According to DFT-PBEsol, the band of the Si-O stretch of OH bonded to Hf and Si (one mode per cell) at the reacting site before the step O-HfCl3* + MeOH → O-HfCl2(OMe)* + HCl (earlier: HfCl4 binds at O-H and loses Cl as HCl) on α-cristobalite SiO2(101) with 4.9 single silanols per nm² (1.6 nm² cell) (remark: such values missed their lab check in r2SCAN+rVV10; less sure, as it couples to atoms that were held) has a harmonic wavenumber of 809 cm-1.